DFT results

r²SCAN predicts that Cu4Ni4Pt in I4/mmm (remark: without LO-TO splitting) has a highest zone-center phonon frequency of 259 cm⁻¹. PET-OMat-S (machine-learned potential) gives InCoTi2 in C2/m (remark: without LO-TO splitting) a highest zone-center phonon frequency of 284 cm⁻¹. PET-OMAD-S (machine-learned potential) gives Cd3MgS3Se in Cm (remark: without LO-TO splitting) a highest zone-center phonon frequency of 322 cm⁻¹. SevenNet-l3i5 (machine-learned potential) predicts that GaYGe in P3m1 (remark: without LO-TO splitting) has a highest zone-center phonon frequency of 228 cm⁻¹. PET-OMAD-S (machine-learned potential) gives Sn2AuPd8 in C2/m (remark: without LO-TO splitting) a highest zone-center phonon frequency of 212 cm⁻¹. PET-OMat-S (machine-learned potential) gives IrTi2Ge2 in C2/m (remark: without LO-TO splitting) a highest zone-center phonon frequency of 265 cm⁻¹. PET-MAD-S 1.6 (machine-learned potential) predicts that Zn3AgRh2 in Cmmm (remark: without LO-TO splitting) has a highest zone-center phonon frequency of 227 cm⁻¹. MACE-MPA-0 (machine-learned potential) gives TiV in P4/nmm (remark: without LO-TO splitting) a highest zone-center phonon frequency of 247 cm⁻¹. GGA-PBEsol predicts that VNbO5 in P21/m (remark: without LO-TO splitting) has a highest zone-center phonon frequency of 976 cm⁻¹. MACE-MPA-0 (machine-learned potential) gives GaSc5N6 in C2/m (remark: without LO-TO splitting) a highest zone-center phonon frequency of 627 cm⁻¹. PET-OMat-S (machine-learned potential) predicts that Al2Ga2N3P in R3m (remark: without LO-TO splitting) has a highest zone-center phonon frequency of 705 cm⁻¹. Stillinger-Weber (force field) predicts that Zn2Hg2S3Te in P3m1 (remark: without LO-TO splitting) has a highest zone-center phonon frequency of 444 cm⁻¹. GGA-PBEsol predicts that RhPd4Ni4 in I4/mmm (remark: without LO-TO splitting) has a highest zone-center phonon frequency of 247 cm⁻¹. PET-OMat-S (machine-learned potential) gives YMg4Ca5 in P4/mmm (remark: without LO-TO splitting) a highest zone-center phonon frequency of 200 cm⁻¹. SevenNet-0+D3(BJ) (machine-learned potential) predicts that PbLaO2Cl in P21/m (remark: without LO-TO splitting) has a highest zone-center phonon frequency of 443 cm⁻¹. r²SCAN gives CoCuO3 in R-3 (remark: without LO-TO splitting) a highest zone-center phonon frequency of 622 cm⁻¹. BEEF-vdW predicts that Al2InZn2 in I4/mmm (remark: without LO-TO splitting) has a highest zone-center phonon frequency of 277 cm⁻¹. GGA-PBEsol gives ScPt5Zn4 in P4/mmm (remark: without LO-TO splitting) a highest zone-center phonon frequency of 273 cm⁻¹. GGA-PBEsol gives RhSrAs in P213 (remark: without LO-TO splitting) a highest zone-center phonon frequency of 286 cm⁻¹. GGA-PBEsol predicts that Mg2AgGaS4 in I-42m (remark: without LO-TO splitting) has a highest zone-center phonon frequency of 354 cm⁻¹. GGA-PBEsol gives Bi3PS3 in P21/m (remark: without LO-TO splitting) a highest zone-center phonon frequency of 293 cm⁻¹. r²SCAN gives Sn7In2 in P-31m (remark: without LO-TO splitting) a highest zone-center phonon frequency of 92 cm⁻¹. GGA-PBEsol predicts that yttrium orthotantalate in Pmn21 (remark: without LO-TO splitting) has a highest zone-center phonon frequency of 795 cm⁻¹. In experiments on YTaO4 (M fergusonite (monoclinic)), the highest zone-centre phonon is 825 cm⁻¹ (Raman-active modes only, Raman spectroscopy). MACE-MPA-0 (machine-learned potential) gives Ag2Cu7 in C2/m (remark: without LO-TO splitting) a highest zone-center phonon frequency of 230 cm⁻¹. GGA-PBEsol gives Zr8N2O in C2/m (remark: without LO-TO splitting) a highest zone-center phonon frequency of 557 cm⁻¹. SevenNet-l3i5 (machine-learned potential) gives AlGaFe in I4mm (remark: without LO-TO splitting) a highest zone-center phonon frequency of 314 cm⁻¹. r²SCAN predicts that Pt4Co in R-3m (remark: without LO-TO splitting) has a highest zone-center phonon frequency of 269 cm⁻¹. SevenNet-0 (machine-learned potential) predicts that CuPtCo in P4mm (remark: without LO-TO splitting) has a highest zone-center phonon frequency of 236 cm⁻¹. MACE-MPA-0 (machine-learned potential) predicts that ZnAgPdBa in R3m (remark: without LO-TO splitting) has a highest zone-center phonon frequency of 148 cm⁻¹. MACE-MPA-0 (machine-learned potential) gives Zn3Hf5 in P4/mmm (remark: without LO-TO splitting) a highest zone-center phonon frequency of 155 cm⁻¹. SevenNet-0 (machine-learned potential) gives AuLa3S6 in P-1 (remark: without LO-TO splitting) a highest zone-center phonon frequency of 314 cm⁻¹. GGA-PBEsol predicts that Al2CoMn2B2 in Cmmm (remark: without LO-TO splitting) has a highest zone-center phonon frequency of 916 cm⁻¹.